PBEsol run on Zr2TiHfO8 (C222) finished: ΔE_f = -3.38 eV per atom
LDA run on SiGe (Imm2) finished: average volume per atom = 20.6 A^3/atom
PET-OMat-S (machine-learned potential) run on Ni9Fe2Mn (P4/mmm) (remark: without LO-TO splitting) finished: ω_max(Γ) = 283 1/cm
WC run on SnO, 2D sheet finished: conduction band minimum below the vacuum level = 2.22 eV
B3LYP run on Al4PAs2Sb (R3m), +0.5% uniaxial strain along [0001] finished: calculated energy gap = 1.69 eV
PBE run on 21R-SiC, +1.6% biaxial strain in the (0001) plane, other dimensions held finished: m_e* = 0.44 m_e; vs experiment: unstrained SiC (α, wurtzite, P63mc): electron mass = 0.6 m_e
PBE+D3(BJ) run on Hf3S3Te2Se (P31m), +2% uniaxial strain along [11-20], other dimensions held finished: mean distance to the closest neighbouring atom = 2.625 Å, minimum first-shell distance around S = 2.533 Å, maximum distance from S to its first-shell neighbors = 2.555 Å
PBE run on CuSc2NaO4 (C2/m) finished: ΔE_f = -2.53 eV per atom
PET-OMat-S (machine-learned potential) run on GaIn3Sb4 (P-43m) finished: ΔE_f = -0.11 eV per atom
PBE run on NbTaLi2O6 (R3), +1.2% biaxial strain in the (0001) plane finished: average volume per atom = 11.7 A^3/atom
PBE run on SnSi7C8 (R3m), +2% biaxial strain in the (0001) plane finished: strain component in the direction normal to (0001) = -0.419 %
LDA run on Al2V (P6/mmm) finished: lowest optical phonon frequency at Γ (imaginary shown as negative) = -27.04 1/cm
PW91 run on cubic BaTiO3 (Pm-3m), +2.4% biaxial strain in the (001) plane finished: m_e* = 0.65 m_e; vs experiment: unstrained BaTiO3 (P4mm): electron mass = 6.5 m_e
vdW-DF run on CuNaB2Te4 (I422), at 4 GPa finished: calculated energy gap = 0.00 eV
SevenNet-l3i5 (machine-learned potential) run on TiWCN (P-3m1), +0.75% biaxial strain in the (0001) plane finished: strain energy per atom = 2.120 meV/atom, direction-averaged in-plane stress σ_ip (positive for tension) = 4.357 GPa
PBE run on SnNb2Sr3O9 (P4/mmm) finished: electronic DOS in a window of about ±0.4 eV centered on the Fermi energy = 0.199 states/eV per atom
r2SCAN run on Pb4Nb2O9 (P-3m1), at 8 GPa finished: m_e* = 0.59 m_e
PBEsol run on TaRuPb2O6 (Pmm2) finished: magnetic moment per atom = 0.06 μB per atom
r2SCAN+rVV10 run on SnSTe (P3m1), at 4 GPa finished: electronic DOS in a window of about ±0.4 eV centered on the Fermi energy = 0.324 states/eV per atom
HSE06@PBE run on SiWO5 (I4mm), at 3 GPa finished: calculated energy gap = 3.48 eV
rVV10 run on MAX-phase V2CGe finished: electronic DOS in a window of about ±0.2 eV centered on the Fermi energy = 0.651 states/eV per atom
Stillinger-Weber (force field) run on MoTe2, 2D sheet finished: mean in-plane stiffness (2D Young's modulus) = 80.42 N/m
r2SCAN run on PtPbAs2 (R3m), at 4 GPa finished: electronic DOS in a window of about ±0.2 eV centered on the Fermi energy = 0.423 states/eV per atom, average band velocity magnitude at E_F = 6.439 10⁵ m/s
r2SCAN run on Hf4CdAlC2 (P-6m2) finished: electronic DOS in a window of about ±0.2 eV centered on the Fermi energy = 0.384 states/eV per atom